Relaxed structures from a DFT study of interstitial H near the interface of SiO2 on Si(110)

They can include metastable forms and reference structures, such as a clean host or a free molecule. Learned potentials proposed many of the starting structures, and made any amorphous part.

A periodic cell (H7O73Si152, charge +1), relaxed in r2SCAN:
232
Lattice="10.8886 0 0 0 11.5491 0 -0.1241 0.8352 31.0585" pbc="T T T"
Si 1.53 4.1 0.534
Si 1.505 0.318 0.608
Si 7.929 2.159 0.622
Si 7.963 6.081 0.64
Si 2.871 6.05 0.677
Si 1.442 7.9 0.67
Si 2.728 9.87 0.698
Si 6.635 0.207 0.831
Si 2.911 2.201 0.763
Si 6.675 4.132 0.844
Si 8.076 9.925 0.806
Si 6.694 8.036 0.859
Si 9.508 2.199 2.427
Si 0.034 4.115 2.431
Si 9.525 6.039 2.446
Si 0.017 0.298 2.488
Si -0.002 7.958 2.548
Si 9.548 9.908 2.619
Si 4.076 6.041 2.695
Si 3.996 9.884 2.687
Si 5.349 0.248 2.76
Si 4.056 2.205 2.785
Si 5.402 4.118 2.778
Si 5.385 7.994 2.774
Si 8.187 2.194 4.442
Si 8.191 6.04 4.45
Si 1.297 0.28 4.5
Si 1.291 4.125 4.47
Si 1.302 7.962 4.525
Si 6.821 0.269 4.571
Si 2.638 2.204 4.612
Si 6.84 4.119 4.591
Si 2.656 6.042 4.551
Si 6.832 7.969 4.594
Si 2.638 9.896 4.573
Si 8.183 9.898 4.55
Si 10.855 0.272 6.446
Si 9.501 2.193 6.411
Si 10.85 4.123 6.419
Si 9.498 6.047 6.418
Si 5.426 0.274 6.471
Si 4.06 2.2 6.484
Si 5.434 4.12 6.48
Si 4.061 6.04 6.452
Si 5.426 7.967 6.484
Si 10.856 7.966 6.463
Si 4.059 9.896 6.462
Si 9.508 9.895 6.484
Si 8.135 2.195 8.344
Si 1.338 4.12 8.347
Si 8.13 6.048 8.347
Si 1.345 0.27 8.367
Si 6.774 0.271 8.396
Si 2.701 2.197 8.397
Si 6.777 4.119 8.401
Si 2.705 6.042 8.377
Si 1.348 7.967 8.377
Si 6.77 7.969 8.413
Si 2.707 9.894 8.394
Si 8.131 9.893 8.392
Si 4.053 2.194 10.319
Si 9.505 2.192 10.265
Si -0.028 4.122 10.271
Si 5.415 4.119 10.32
Si 4.058 6.045 10.306
Si 9.503 6.049 10.261
Si -0.018 7.969 10.302
Si 5.416 7.971 10.342
Si 4.055 9.892 10.332
Si 9.509 9.89 10.3
Si -0.024 11.815 10.289
Si 5.413 11.818 10.317
Si 2.675 2.189 12.224
Si 8.141 2.189 12.19
Si 1.329 4.126 12.204
Si 6.787 4.118 12.229
Si 2.697 6.048 12.224
Si 8.14 6.048 12.183
Si 1.334 7.97 12.242
Si 8.155 9.893 12.225
Si 1.325 11.809 12.226
Si 6.786 11.807 12.225
Si 6.785 7.98 12.267
Si 2.695 9.895 12.263
Si 4.063 2.172 14.115
Si 9.511 2.185 14.099
Si -0.031 4.112 14.128
Si 5.4 4.099 14.137
Si 9.495 6.045 14.099
Si 4.088 6.064 14.126
Si 5.423 11.817 14.145
Si -0.041 7.974 14.167
Si 5.423 7.993 14.206
Si 4.041 9.9 14.212
Si 9.492 9.895 14.163
Si -0.024 11.814 14.16
Si 7.998 6.026 15.913
Si 8.198 2.192 16.032
Si 1.466 4.1 15.955
Si 2.739 6.048 16.035
Si 2.779 2.156 16.063
Si 6.735 4.057 16.067
Si 1.332 7.957 16.091
Si 8.087 9.904 16.057
Si 1.333 11.848 16.093
Si 6.768 11.842 16.073
Si 6.696 7.995 16.208
Si 2.688 9.902 16.177
Si 9.377 5.723 17.731
H 9.501 7.362 17.799
Si 9.615 2.349 17.938
Si 0.223 4.182 17.885
Si 4.094 2.157 18.027
Si 5.423 4.083 18.046
Si 4.027 5.981 17.992
Si -0.045 8.176 18.014
Si 9.427 10.084 17.957
Si 5.448 11.784 18.025
Si -0.001 11.893 18.045
Si 5.289 7.928 18.182
Si 3.984 9.956 18.183
O 8.529 5.437 19.088
H 3.174 2.165 19.205
O 8.578 2.717 19.167
O 0.986 4.354 19.336
O 3.059 5.98 19.324
O 6.434 11.706 19.341
O 6.332 4.066 19.435
O 8.562 10.122 19.357
O 0.877 11.644 19.412
O 6.103 7.653 19.604
O 3.092 10.237 19.554
Si 7.913 4.075 19.755
Si 1.901 5.351 20.247
Si 0.247 7.932 20.341
Si 7.442 10.856 20.274
Si 1.756 10.675 20.379
O 1.007 6.58 20.807
O 0.988 9.301 20.771
H 9.773 7.918 20.892
Si 6.117 8.176 21.135
O 6.682 9.693 21.095
O 8.3 4.132 21.286
O 8.097 11.899 21.312
O 2.513 4.541 21.479
O 1.97 11.466 21.75
O 4.632 8.222 21.79
O 6.993 7.194 22.095
O 3.098 2.115 22.361
O 4.963 3.988 22.372
Si 3.369 3.699 22.542
Si 7.711 0.838 22.811
O 6.623 2.024 22.796
Si 8.743 4.604 22.754
O 9.201 6.166 22.805
Si 2.099 0.991 22.958
O 9.984 3.718 23.249
Si 8.108 7.271 23.293
O 0.72 1.692 23.429
Si 6.093 3.42 23.404
Si 4.449 8.34 23.403
O 8.423 8.866 23.444
O 9.045 1.276 23.577
O 7.38 4.383 23.617
O 7.021 11.163 23.571
O 3.212 9.291 23.765
Si 10.226 2.29 23.984
O 4.121 6.863 24.001
O 5.832 8.918 24.029
O 2.942 4.055 24.068
Si 7.237 9.712 24.205
O 2.709 11.785 24.254
O 0.791 10.102 24.593
O 5.348 3.272 24.842
O 7.835 6.847 24.848
H 0.34 9.27 24.754
Si 2.39 10.275 24.762
Si 3.901 3.8 25.364
Si 3.616 6.701 25.54
O 10.143 2.536 25.586
O 2.012 6.96 25.633
O 7.607 9.922 25.761
O 10.299 7.169 25.915
O 9.092 4.886 26.125
O 4.012 5.237 26.108
Si 8.823 6.48 26.087
H 6.717 0.715 26.288
O 3.26 2.68 26.314
O 2.854 10.018 26.295
O 4.378 7.854 26.362
Si 0.817 7.028 26.719
Si 9.472 3.44 26.752
Si 6.781 10.891 26.788
O 5.305 10.295 26.94
Si 4.076 9.284 27.064
O 8.129 2.801 27.402
O 8.145 7.04 27.435
O 1.367 1.297 27.576
Si 2.646 2.266 27.739
O 0.887 5.738 27.659
O 1.028 8.292 27.688
O 10.476 3.578 28.017
O 7.476 10.849 28.246
O 9.86 12.014 28.348
O 2.178 3.614 28.515
O 9.693 9.411 28.495
O 3.736 1.465 28.631
Si 0.8 4.455 28.615
O 3.866 8.906 28.626
O 7.37 4.951 28.705
O 5.925 2.83 28.845
Si 7.445 3.352 28.768
Si 7.416 6.549 28.785
Si 0.537 12.113 28.751
O 5.909 7.145 28.86
Si 0.366 9.169 28.856
O 1.115 10.606 28.924
Si 8.935 10.789 28.888
Si 4.762 7.996 29.63
Si 4.806 2.044 29.694
O 8.298 2.909 30.087
O 8.295 6.979 30.091
O 0.668 1.327 30.177
O 0.562 4.877 30.158
O 0.48 8.496 30.318
O 3.76 6.998 30.425
O 5.533 0.88 30.548
O 8.864 10.868 30.496
H 3.548 10.704 30.617
O 4.014 3.026 30.707
O 5.516 8.995 30.651
H 5.588 5.032 30.774

A periodic cell (H7O73Si152, net moment 1 μB), relaxed in r2SCAN:
232
Lattice="10.8886 0 0 0 11.5491 0 -0.1241 0.8352 31.0585" pbc="T T T"
Si 1.526 4.105 0.536
Si 1.502 0.321 0.616
Si 7.927 2.161 0.629
Si 7.961 6.085 0.642
Si 2.869 6.054 0.685
Si 1.438 7.903 0.678
Si 2.726 9.873 0.707
Si 6.63 0.211 0.837
Si 2.907 2.205 0.766
Si 6.673 4.136 0.85
Si 8.072 9.929 0.813
Si 6.69 8.039 0.863
Si 9.506 2.203 2.433
Si 0.033 4.118 2.435
Si 0.016 0.301 2.496
Si 9.523 6.042 2.451
Si -0.003 7.961 2.556
Si 9.546 9.911 2.625
Si 4.074 6.044 2.702
Si 3.995 9.887 2.695
Si 5.348 0.252 2.766
Si 4.053 2.21 2.789
Si 5.402 4.121 2.784
Si 5.385 7.997 2.78
Si 1.297 0.283 4.508
Si 8.188 2.197 4.45
Si 1.29 4.128 4.475
Si 8.191 6.043 4.458
Si 1.302 7.965 4.534
Si 6.82 0.272 4.578
Si 2.639 2.207 4.619
Si 6.839 4.122 4.598
Si 2.657 6.045 4.56
Si 6.832 7.972 4.602
Si 2.639 9.899 4.582
Si 8.184 9.901 4.559
Si 9.502 2.196 6.419
Si 10.852 4.126 6.426
Si 9.499 6.051 6.428
Si 5.428 0.277 6.481
Si 10.858 0.275 6.456
Si 4.061 2.203 6.493
Si 5.436 4.123 6.49
Si 4.061 6.043 6.462
Si 5.428 7.97 6.494
Si 10.858 7.969 6.474
Si 4.06 9.899 6.472
Si 9.509 9.897 6.492
Si 1.348 0.272 8.377
Si 6.777 0.273 8.405
Si 2.704 2.2 8.407
Si 8.139 2.198 8.354
Si 1.34 4.124 8.355
Si 6.78 4.123 8.412
Si 2.709 6.045 8.389
Si 8.135 6.051 8.359
Si 1.35 7.97 8.39
Si 6.773 7.972 8.424
Si 2.711 9.896 8.406
Si 8.135 9.896 8.402
Si 4.059 2.198 10.329
Si 9.509 2.195 10.275
Si -0.024 4.127 10.28
Si 5.42 4.123 10.332
Si 4.062 6.049 10.319
Si 9.506 6.054 10.277
Si -0.012 7.972 10.318
Si 4.059 9.895 10.345
Si 9.512 9.893 10.312
Si -0.018 11.818 10.301
Si 5.418 11.82 10.327
Si 5.422 7.974 10.355
Si 2.683 2.196 12.234
Si 8.145 2.193 12.199
Si 1.335 4.131 12.209
Si 6.792 4.125 12.241
Si 2.702 6.053 12.237
Si 8.149 6.053 12.203
Si 8.16 9.894 12.237
Si 1.333 11.813 12.238
Si 6.792 11.809 12.235
Si 1.337 7.975 12.262
Si 6.787 7.981 12.283
Si 2.702 9.896 12.278
Si 4.079 2.181 14.121
Si 9.521 2.192 14.103
Si -0.024 4.121 14.13
Si 4.084 6.066 14.147
Si 9.502 6.053 14.12
Si 5.415 4.112 14.154
Si -0.022 7.973 14.196
Si 5.426 7.991 14.226
Si 4.043 9.899 14.232
Si 9.501 9.892 14.172
Si -0.021 11.815 14.166
Si 5.423 11.818 14.151
Si 8.209 2.2 16.035
Si 1.461 4.098 15.96
Si 8.075 6.043 15.982
Si 2.707 6.064 16.042
Si 2.779 2.163 16.058
Si 6.778 4.092 16.067
Si 8.084 9.912 16.056
Si 1.339 11.849 16.097
Si 6.782 11.856 16.068
Si 1.283 7.963 16.167
Si 6.721 7.986 16.214
Si 2.666 9.889 16.183
Si 9.496 5.858 17.797
Si 9.632 2.313 17.938
Si 0.19 4.15 17.869
Si 4.108 2.179 18.011
Si 5.446 4.103 18.026
Si 4.021 5.985 17.983
Si 9.42 10.039 17.954
Si -0.011 11.848 18.034
Si 5.449 11.8 18.01
Si 10.549 7.96 18.054
Si 5.286 7.934 18.167
Si 3.993 9.97 18.166
H 8.96 7.823 18.385
O 8.602 5.44 19.123
H 3.195 2.185 19.194
O 8.587 2.702 19.159
O 1.003 4.319 19.308
O 3.071 5.963 19.329
O 6.365 4.093 19.406
O 8.562 10.199 19.355
O 0.886 11.628 19.398
O 6.396 11.725 19.358
O 6.083 7.66 19.603
O 3.143 10.284 19.559
Si 7.95 4.084 19.726
Si 1.882 5.339 20.219
Si 0.212 7.927 20.333
Si 7.427 10.883 20.27
Si 1.771 10.66 20.354
O 1.048 9.262 20.716
O 0.985 6.562 20.779
H 9.826 7.982 21.066
Si 6.113 8.191 21.124
O 6.69 9.702 21.095
O 8.281 4.095 21.283
O 8.068 11.92 21.329
O 2.483 4.537 21.475
O 1.949 11.444 21.746
O 4.632 8.243 21.795
O 6.976 7.203 22.097
O 3.067 2.109 22.363
O 4.933 3.984 22.373
Si 3.336 3.695 22.53
Si 8.721 4.59 22.737
Si 7.68 0.84 22.826
O 6.579 2.012 22.825
O 9.18 6.151 22.802
Si 2.07 0.975 22.943
O 9.962 3.715 23.259
Si 8.097 7.265 23.283
O 0.688 1.671 23.421
Si 6.065 3.424 23.403
Si 4.446 8.343 23.403
O 8.418 8.859 23.455
O 9.007 1.283 23.607
O 7.358 4.379 23.609
O 7.005 11.155 23.587
O 3.207 9.288 23.778
Si 10.205 2.286 23.984
O 4.113 6.866 24.002
O 2.914 4.053 24.064
O 5.823 8.913 24.052
Si 7.231 9.703 24.212
O 2.68 11.785 24.253
O 0.78 10.079 24.613
H 0.358 9.219 24.653
O 5.327 3.292 24.848
O 7.823 6.841 24.844
Si 2.378 10.273 24.763
Si 3.873 3.806 25.356
Si 3.597 6.707 25.535
O 10.143 2.537 25.591
O 1.994 6.978 25.624
O 7.604 9.915 25.77
O 10.284 7.168 25.92
O 9.081 4.885 26.133
O 3.974 5.242 26.109
Si 8.809 6.479 26.082
H 6.707 0.71 26.291
O 3.243 2.684 26.314
O 2.85 10.031 26.3
O 4.358 7.852 26.371
Si 0.805 7.033 26.716
Si 9.469 3.44 26.753
Si 6.777 10.886 26.79
O 5.303 10.287 26.953
Si 4.066 9.285 27.067
O 8.127 2.8 27.409
O 8.132 7.04 27.433
O 1.362 1.298 27.585
Si 2.639 2.269 27.741
O 0.889 5.737 27.65
O 1.018 8.289 27.696
O 10.47 3.583 28.021
O 7.471 10.853 28.25
O 9.856 12.015 28.354
O 2.172 3.614 28.521
O 9.685 9.411 28.505
O 3.734 1.469 28.631
Si 0.797 4.46 28.614
O 3.857 8.909 28.631
O 7.364 4.952 28.711
Si 7.444 3.353 28.772
Si 7.408 6.551 28.786
Si 0.532 12.113 28.757
O 5.923 2.831 28.85
O 5.901 7.146 28.863
Si 0.359 9.169 28.862
O 1.109 10.606 28.929
Si 8.929 10.791 28.894
Si 4.755 8.001 29.634
Si 4.802 2.047 29.697
O 8.296 2.912 30.092
O 8.289 6.982 30.09
O 0.663 1.326 30.184
O 0.561 4.888 30.156
O 0.475 8.499 30.325
O 3.756 7.002 30.431
O 8.858 10.873 30.502
O 5.528 0.884 30.553
H 3.541 10.707 30.622
O 4.009 3.029 30.709
O 5.513 8.998 30.652
H 5.588 5.034 30.779

A periodic cell (H7O73Si152, charge -1), relaxed in r2SCAN:
232
Lattice="10.8886 0 0 0 11.5491 0 -0.1241 0.8352 31.0585" pbc="T T T"
Si 1.538 4.109 0.505
Si 1.514 0.319 0.597
Si 7.945 2.158 0.601
Si 7.982 6.08 0.607
Si 2.921 2.207 0.735
Si 2.884 6.055 0.67
Si 1.451 7.904 0.669
Si 2.742 9.873 0.69
Si 6.645 0.209 0.816
Si 6.692 4.133 0.825
Si 6.711 8.033 0.842
Si 8.088 9.927 0.801
Si 9.522 2.201 2.41
Si 0.052 4.116 2.411
Si 9.54 6.04 2.423
Si 0.035 0.301 2.479
Si 0.014 7.959 2.542
Si 9.563 9.911 2.609
Si 5.366 0.254 2.746
Si 4.093 6.042 2.682
Si 4.016 9.885 2.674
Si 4.066 2.211 2.761
Si 5.423 4.119 2.762
Si 5.406 7.994 2.758
Si 8.208 2.197 4.431
Si 8.212 6.041 4.436
Si 1.318 0.282 4.491
Si 1.309 4.127 4.455
Si 2.678 6.043 4.542
Si 1.322 7.964 4.516
Si 8.202 9.902 4.543
Si 6.838 0.273 4.561
Si 2.662 2.207 4.598
Si 6.857 4.121 4.579
Si 6.852 7.97 4.581
Si 2.662 9.897 4.563
Si -0.008 0.275 6.438
Si 9.523 2.195 6.401
Si -0.014 4.126 6.409
Si 4.082 6.041 6.446
Si 9.521 6.05 6.408
Si 5.451 0.277 6.469
Si 4.083 2.204 6.474
Si 5.46 4.123 6.475
Si -0.008 7.968 6.454
Si 5.452 7.968 6.476
Si 4.082 9.898 6.454
Si 9.53 9.897 6.474
Si 8.165 2.197 8.34
Si 1.362 4.123 8.34
Si 8.162 6.05 8.345
Si 1.371 0.272 8.36
Si 6.801 0.273 8.397
Si 2.728 2.2 8.389
Si 6.806 4.122 8.398
Si 2.731 6.045 8.373
Si 1.37 7.97 8.371
Si 6.797 7.971 8.406
Si 2.734 9.896 8.389
Si 8.161 9.895 8.388
Si 4.084 2.197 10.31
Si 9.536 2.194 10.262
Si 0.005 4.126 10.271
Si 5.447 4.122 10.32
Si 4.086 6.046 10.303
Si 9.534 6.054 10.266
Si 0.02 7.972 10.304
Si 5.443 7.973 10.334
Si 4.082 9.896 10.328
Si 9.538 9.889 10.297
Si 0.009 11.816 10.288
Si 5.445 11.819 10.325
Si 2.716 2.196 12.219
Si 8.171 2.19 12.185
Si 1.366 4.134 12.203
Si 6.82 4.123 12.231
Si 2.735 6.055 12.225
Si 8.174 6.056 12.193
Si 8.184 9.886 12.223
Si 1.365 11.809 12.223
Si 6.817 11.807 12.243
Si 1.361 7.972 12.252
Si 6.807 7.977 12.258
Si 2.735 9.892 12.264
Si 4.11 2.184 14.112
Si 9.558 2.193 14.08
Si -0.016 4.14 14.112
Si 4.104 6.053 14.147
Si 9.537 6.088 14.102
Si 9.545 9.852 14.14
Si -0.012 11.796 14.139
Si 5.455 4.116 14.156
Si 0.07 7.964 14.224
Si 5.443 7.983 14.195
Si 4.072 9.897 14.224
Si 5.463 11.813 14.18
Si 2.708 2.171 15.979
Si 8.265 2.21 16.021
Si 1.439 4.142 15.959
Si 2.689 6.119 16.01
Si 8.141 6.077 15.991
Si 8.153 9.882 16.037
Si 1.367 11.79 16.048
Si 6.839 4.108 16.069
Si 2.641 9.794 16.124
Si 6.864 11.853 16.093
Si 6.746 7.989 16.173
Si 1.177 7.935 16.317
Si 4.037 2.183 17.889
Si 9.681 2.268 17.933
Si 0.166 4.212 17.896
Si 9.427 5.897 17.934
Si 4.045 5.971 17.932
Si 5.429 4.048 17.983
Si 9.366 10.02 18.032
Si 0.04 11.768 17.997
Si 5.417 11.851 17.961
Si 5.278 7.942 18.107
Si 4.025 9.991 18.056
O 8.358 5.212 19.006
Si 9.757 7.935 18.992
H 3.17 2.182 19.107
O 8.583 2.52 19.157
O 8.326 10.633 19.161
O 1.024 4.348 19.315
O 3.14 5.936 19.313
O 6.253 3.804 19.414
O 0.946 11.6 19.369
O 3.296 10.416 19.498
O 6.085 11.867 19.48
O 6.006 7.683 19.583
Si 7.845 3.862 19.698
H 8.484 7.905 19.791
Si 1.958 5.325 20.211
Si 7.245 11.052 20.247
Si 1.907 10.678 20.291
O 1.351 9.206 20.595
Si 0.348 7.952 20.777
O 1.141 6.535 20.887
O 6.682 9.748 21.042
Si 6.085 8.244 21.082
O 8.212 3.958 21.258
O 7.926 12.025 21.34
O 2.558 4.455 21.425
O 1.999 11.446 21.715
O 4.616 8.304 21.79
O 6.928 7.239 22.065
H 10.581 8.16 22.083
O 3.141 2.079 22.409
O 4.973 3.988 22.416
Si 3.381 3.671 22.53
Si 8.701 4.544 22.662
O 9.127 6.118 22.661
Si 7.652 0.849 22.876
Si 2.096 0.962 22.923
O 6.528 1.982 23.009
O 9.972 3.716 23.201
Si 8.084 7.242 23.209
O 0.706 1.676 23.368
Si 4.451 8.351 23.395
O 8.423 8.829 23.429
Si 6.074 3.444 23.478
O 9.024 1.282 23.585
O 7.391 4.369 23.616
O 7.047 11.124 23.625
O 3.207 9.28 23.8
Si 10.225 2.292 23.935
O 4.116 6.868 23.991
O 2.922 4.061 24.05
O 5.827 8.903 24.062
Si 7.251 9.661 24.215
O 2.65 11.773 24.261
H 0.395 9.161 24.464
O 0.768 10.029 24.629
O 7.843 6.804 24.777
Si 2.363 10.263 24.768
O 5.34 3.393 24.928
Si 3.848 3.844 25.368
O 10.173 2.551 25.547
Si 3.571 6.735 25.515
O 1.971 7.027 25.577
O 7.62 9.848 25.782
O 10.273 7.17 25.901
Si 8.803 6.469 26.037
O 9.092 4.881 26.11
O 3.896 5.275 26.13
O 3.224 2.696 26.302
O 2.838 10.051 26.311
H 6.77 12.222 26.259
O 4.34 7.87 26.358
Si 9.489 3.436 26.717
Si 0.797 7.04 26.685
Si 6.799 10.853 26.772
O 5.305 10.299 26.926
Si 4.063 9.303 27.056
O 8.149 2.791 27.377
O 8.105 7.029 27.381
O 1.365 1.29 27.575
O 0.913 5.723 27.592
Si 2.64 2.264 27.73
O 1.017 8.27 27.696
O 10.484 3.583 27.992
O 7.472 10.829 28.244
O 9.858 12.001 28.333
O 2.177 3.605 28.52
O 9.688 9.396 28.497
O 3.743 1.464 28.609
Si 0.809 4.466 28.582
O 3.871 8.926 28.622
Si 7.459 3.344 28.738
O 7.364 4.942 28.674
Si 7.405 6.542 28.747
Si 0.533 12.103 28.744
O 5.941 2.811 28.817
O 5.899 7.14 28.836
Si 0.361 9.158 28.855
O 1.11 10.596 28.915
Si 8.933 10.778 28.882
Si 4.767 8.004 29.614
Si 4.818 2.039 29.671
O 8.293 6.973 30.047
O 8.311 2.911 30.061
O 0.574 4.912 30.12
O 0.66 1.315 30.17
O 0.48 8.495 30.32
O 3.766 7.008 30.411
O 5.542 0.878 30.531
O 8.873 10.873 30.487
O 5.537 8.995 30.628
H 3.551 10.704 30.599
O 4.028 3.027 30.68
H 5.607 5.03 30.753

A periodic cell (H7O73Si152, charge -1), relaxed in r2SCAN:
232
Lattice="10.8886 0 0 0 11.5491 0 -0.1241 0.8352 31.0585" pbc="T T T"
Si 1.535 4.123 0.518
Si 1.505 0.328 0.609
Si 7.932 2.162 0.615
Si 7.968 6.085 0.631
Si 2.912 2.215 0.746
Si 2.877 6.067 0.681
Si 1.44 7.912 0.681
Si 2.73 9.88 0.701
Si 6.633 0.212 0.824
Si 6.679 4.137 0.839
Si 8.08 9.932 0.813
Si 6.701 8.041 0.857
Si 9.512 2.204 2.419
Si 0.042 4.119 2.418
Si 9.53 6.042 2.438
Si 0.024 0.304 2.489
Si 0.002 7.962 2.554
Si 9.553 9.914 2.62
Si 4.085 6.047 2.692
Si 4.004 9.888 2.684
Si 5.354 0.256 2.753
Si 4.056 2.213 2.772
Si 5.41 4.122 2.773
Si 5.396 7.999 2.771
Si 8.198 2.196 4.438
Si 8.201 6.041 4.447
Si 1.307 0.282 4.498
Si 1.298 4.126 4.46
Si 2.666 6.042 4.548
Si 1.311 7.963 4.527
Si 8.192 9.902 4.549
Si 6.827 0.273 4.565
Si 2.649 2.207 4.606
Si 6.847 4.12 4.587
Si 6.843 7.97 4.591
Si 2.649 9.897 4.571
Si -0.019 0.271 6.445
Si 9.513 2.191 6.407
Si -0.025 4.122 6.413
Si 4.072 6.037 6.448
Si 9.51 6.046 6.418
Si 5.438 0.273 6.468
Si 4.071 2.2 6.481
Si 5.448 4.119 6.479
Si -0.02 7.964 6.465
Si 5.439 7.964 6.481
Si 4.07 9.894 6.46
Si 9.52 9.894 6.478
Si 8.15 2.19 8.341
Si 1.351 4.116 8.342
Si 1.361 0.265 8.365
Si 6.787 0.265 8.391
Si 2.717 2.194 8.396
Si 6.793 4.116 8.399
Si 2.721 6.037 8.375
Si 8.148 6.044 8.351
Si 1.362 7.961 8.379
Si 6.784 7.964 8.41
Si 2.723 9.888 8.395
Si 8.147 9.888 8.385
Si 4.073 2.189 10.319
Si 9.521 2.182 10.261
Si -0.014 4.114 10.266
Si 5.437 4.113 10.32
Si 4.076 6.037 10.303
Si 9.518 6.042 10.272
Si 0.001 7.961 10.305
Si 5.437 7.962 10.341
Si 4.074 9.884 10.332
Si 9.524 9.88 10.289
Si -0.005 11.806 10.287
Si 5.433 11.81 10.315
Si 2.698 2.183 12.224
Si 8.163 2.177 12.189
Si 1.342 4.114 12.196
Si 6.811 4.108 12.228
Si 2.71 6.033 12.215
Si 8.167 6.04 12.206
Si 1.351 7.959 12.247
Si 8.181 9.878 12.215
Si 1.349 11.8 12.222
Si 6.811 11.793 12.219
Si 6.803 7.968 12.266
Si 2.716 9.883 12.262
Si 4.089 2.154 14.117
Si 9.54 2.17 14.093
Si -0.012 4.105 14.121
Si 5.43 4.086 14.136
Si 4.104 6.039 14.112
Si 9.52 6.048 14.131
Si 9.521 9.884 14.144
Si 0.005 11.798 14.149
Si 5.443 11.796 14.134
Si 0.003 7.966 14.185
Si 5.436 7.964 14.2
Si 4.063 9.88 14.21
Si 1.483 4.069 15.945
Si 2.775 2.113 16.05
Si 8.229 2.172 16.027
Si 6.812 4.073 16.036
Si 2.74 6.031 16.008
Si 8.091 6.04 16.003
Si 8.134 9.87 16.032
Si 6.824 11.809 16.032
Si 1.345 7.942 16.142
Si 1.304 11.81 16.119
Si 6.725 7.984 16.177
Si 2.687 9.888 16.157
Si 0.178 4.115 17.835
Si 9.545 5.888 17.809
Si 9.669 2.228 17.926
Si 4.144 2.146 17.981
Si 5.475 4.079 17.985
Si 4.052 5.958 17.953
Si 10.715 7.92 17.955
Si 10.749 11.635 18.02
Si 5.495 11.765 17.977
Si 5.295 7.923 18.142
Si 9.195 9.719 18.112
Si 4.009 9.96 18.147
H 8.104 8.667 18.467
O 8.638 2.703 19.146
O 8.641 5.457 19.139
H 3.247 2.154 19.177
O 1.01 4.279 19.276
O 3.103 5.896 19.3
O 6.467 11.682 19.303
O 6.403 4.08 19.36
O 0.857 11.53 19.35
O 3.16 10.279 19.543
O 6.021 7.637 19.615
O 8.862 10.533 19.573
Si 7.986 4.081 19.695
Si 1.897 5.293 20.179
Si 0.306 7.891 20.234
Si 1.768 10.626 20.325
Si 7.506 10.964 20.309
O 1.111 9.21 20.749
O 1.026 6.521 20.764
H 9.859 7.935 20.868
Si 6.145 8.224 21.102
O 6.79 9.704 21.052
O 8.255 4.081 21.272
O 2.485 4.494 21.448
O 7.926 12.066 21.409
O 1.939 11.446 21.712
O 4.679 8.319 21.813
O 6.989 7.223 22.086
O 3.064 2.098 22.388
O 4.92 3.992 22.407
Si 3.324 3.686 22.531
Si 8.712 4.594 22.71
O 9.19 6.151 22.782
Si 7.615 0.872 22.934
Si 2.043 0.963 22.916
O 6.498 2.015 23.033
O 9.94 3.71 23.25
Si 8.113 7.27 23.262
O 0.65 1.655 23.386
Si 4.483 8.362 23.413
Si 6.042 3.486 23.472
O 8.448 8.859 23.467
O 7.356 4.418 23.603
O 6.993 11.133 23.65
O 8.963 1.294 23.696
O 3.253 9.313 23.807
Si 10.191 2.29 23.984
O 4.112 6.883 24
O 2.883 4.068 24.058
O 5.86 8.879 24.102
Si 7.261 9.68 24.246
O 2.631 11.79 24.25
H 0.437 9.134 24.45
O 0.787 10.01 24.623
O 7.824 6.843 24.825
Si 2.376 10.277 24.764
O 5.314 3.442 24.926
Si 3.818 3.865 25.372
Si 3.555 6.756 25.52
O 10.188 2.568 25.593
O 1.957 7.063 25.577
O 7.639 9.889 25.807
O 10.264 7.187 25.926
O 9.078 4.896 26.129
O 3.854 5.293 26.138
Si 8.795 6.487 26.069
O 3.214 2.708 26.31
O 2.843 10.078 26.314
H 6.758 12.251 26.292
O 4.327 7.882 26.372
Si 9.484 3.457 26.745
Si 0.794 7.06 26.697
Si 6.798 10.879 26.794
O 5.31 10.307 26.932
Si 4.06 9.321 27.064
O 8.143 2.806 27.397
O 8.109 7.044 27.418
O 1.353 1.305 27.588
O 0.925 5.737 27.594
Si 2.63 2.277 27.738
O 1.016 8.284 27.715
O 10.47 3.615 28.025
O 7.462 10.849 28.271
O 9.849 12.015 28.349
O 2.17 3.617 28.533
O 9.681 9.411 28.508
O 3.733 1.474 28.616
Si 0.81 4.489 28.594
O 3.868 8.947 28.631
O 7.351 4.953 28.698
O 5.932 2.82 28.831
Si 7.449 3.354 28.755
Si 7.396 6.552 28.773
Si 0.524 12.117 28.757
O 5.892 7.152 28.855
Si 0.354 9.173 28.869
O 1.102 10.611 28.931
Si 8.927 10.792 28.898
Si 4.757 8.02 29.625
Si 4.807 2.045 29.681
O 8.3 2.918 30.078
O 0.579 4.942 30.131
O 8.284 6.98 30.074
O 0.652 1.329 30.183
O 0.468 8.508 30.334
O 3.752 7.025 30.418
O 5.53 0.882 30.539
O 8.873 10.88 30.505
O 5.526 9.007 30.644
H 3.539 10.708 30.61
O 4.018 3.031 30.692
H 5.594 5.039 30.768
